First-principles data

crystal; symmetry; system; method; remark; ionization energy [eV]
Cd3ZnSe3Te; Cm; (010) surface plane, film thickness 8.6 Å; r²SCAN+rVV10; -; 5.93
GeO2; -; (001) slab, thickness ~10 Å, Se replacing the outermost O atoms; r2SCAN; -; 6.75
Bi5Sb7; -; (010) film, about 13 Å thick ({11-20} on the underlying hexagonal axes), with P for the outermost Sb; r2SCAN; -; 4.62
AgSbS2; P2/c; (010) surface plane, film thickness 11.4 Å; HSE12; -; 5.26
In4GaAs5; I-4m2; (100) surface plane, film thickness 4.2 Å; HSE06; -; 5.48
KAuBr3; -; (100) slab, thickness ≈ 11 Å, indices referred to the ordered cell, I substituted for the outermost Br; BLYP+D3(BJ); -; 5.24
YAgSe2; P-42_1m; (001) surface plane, film thickness 8.6 Å; rSCAN; -; 5.77
MgTiO3; P-1; (010) surface plane, film thickness 9.7 Å; mTASK; -; 7.47
Lu2O3; R-3c; (0001) surface plane, film thickness 7.4 Å; HSE06; -; 4.72
VSe2H; -; sheet; LDA; -; 6.10
HfPt3S8; C2/m; nanosheet, number of layers: 2; HSE06+D3; -; 6.74
RbAgI2; I-4m2; (100) surface plane, film thickness 4.5 Å; PBEsol; -; 5.34
H4Al2Si2O9; P1; sheet, 1 layer; TASK; doubtful; 8.76
KAgF6; R-3m; (11-20) surface plane, film thickness 3.8 Å; HSE06; -; 11.24
Hf2TiS4Se2; C2/m; sheet, 1 layer; r²SCAN+D3(BJ); -; 6.07
CuC4N2H4Cl2; -; neutral C_N in a sheet, periodic cell with 26 atoms; r²SCAN+rVV10; -; 5.96
Cs2NbSeCl5; I4mm; (100) surface, 3.6 Å film; HSE12; -; 6.99
Tl6SePo2; C2/m; (001) surface plane, film thickness 8.2 Å; PBEsol; -; 4.18
Pt2S3Se; P2_1/m; nanosheet, layer count 1; r²SCAN+D3(BJ); -; 6.34
Sc2CS; P63/mmc; (11-20) surface, 5.1 Å film; r2SCAN; -; 4.05
Fr2NaAsBr6; Fm-3m; (110) surface plane, film thickness 11.7 Å; GAM; -; 5.89
NaInSi2O6; C2/c; (001) surface, 7.7 Å film; PBEsol; -; 5.74
BeHgZnS3; Imm2; (100) surface plane, film thickness 3.7 Å; PBEsol; -; 5.39
CsBH4; -; (001) slab, roughly 14 angstroms thick, using the ordered phase's crystallographic axes; r2SCAN; -; 6.70